Calculated properties

Within r²SCAN, RbNaTl4 [P6/mmm] is found to have a 4p orbital population per Rb atom (occupied states) of 6.0, a mean energy of the filled rubidium 4p states measured from the Fermi level of -12.79 eV, a 6s orbital population per Tl atom (occupied states) of 1.4, a mean energy of the filled thallium 6s states measured from the Fermi level of -6.54 eV, a 6p orbital population per Tl atom (occupied states) of 1.9 and a mean energy of the filled thallium 6p states measured from the Fermi level of -2.45 eV.

Within r²SCAN+rVV10, C24H19NO5S [P1] is found to have a Pugh's ratio B/G of 2.12, a speed of longitudinal sound waves of 3.75 km s⁻¹, a v_t of 2.02 km s⁻¹, a Debye-averaged speed of sound of 2.25 km s⁻¹, a Debye characteristic temperature of 316 K and a minimum lattice thermal conductivity κ_min of 0.96 W/(m K).

Y2AgIn2 [Amm2] was studied in r²SCAN, where its reflectivity at 450 nm equals 44 %, its reflectivity at 550 nm equals 46 %, its reflectivity at 633 nm equals 50 % and its reflectivity at 650 nm equals 49 %.

K3PbNp3S8 [R-3m] was studied in r²SCAN+rVV10, where its formation energy per atom equals -1.67 eV per atom.